r2SCAN+rVV10 run on hydroxylated (101) face of α-cristobalite SiO2 with 4.9 OH nm⁻² present as single silanols, band of the symmetric Si-N stretch of N bonded to two C and Si (one mode per cell) at the reacting site after the step O-H* + SiMe2(NMe2)2 → O-SiMe(NMe2)2* + CH4, 1.6 nm² supercell (remark: not checked against measurements; the product may have lower forms; less sure, as it couples to atoms that were held) finished: out-of-plane IR intensity per cell = 0.1 km/mol